First-principles data

Hg4Se3S [P-1] by r2SCAN+D4 (remark: doubtful: it includes the strain energy of another functional's geometry) → formation energy -0.21 eV/atom
tetragonal B1 Sb1 [P4_2/mnm] by HSE → computed smallest direct gap 1.355 eV, hole mass (harmonic mean over directions) 0.268 m_e
tetragonal Se2 Sn1 Sr1 [P4/mmm] by r²SCAN → formation energy -1.39 eV/atom
cubic F6 Li1 N1 Rb2 [Fm-3m] by DFT-LDA → formation energy -1.85 eV/atom
tetragonal Co1 P2 U1 [I4/mmm] by PET-OMat-S (machine-learned potential) → elastic constant C44 104.6 GPa, Poisson's ratio (Hill average) 0.264, longitudinal speed of sound in a polycrystal 4.766 km/s, transverse speed of sound in a polycrystal 2.701 km/s, elastic Debye temperature 358.7 K
triclinic C6H16Al2Cl4N2 [P-1], at 1 GPa by HSE06+D3(BJ) → mean electron effective mass 0.90 m_e
tetragonal Ba2 Li1 Na1 Nb4 O12 [I4/mmm] by r²SCAN (remark: doubtful: two programs disagree under PBEsol) → shortest distance from Li to its first shell of neighbours 2.680 Å, longest distance from Li to its first shell of neighbours 2.921 Å
rhombohedral Ag1 F6 Pt1 [R-3], +3% uniaxial strain along [1-100] by DFT-LDA → density of states within about 0.2 eV of the Fermi level 0.950 states/eV per atom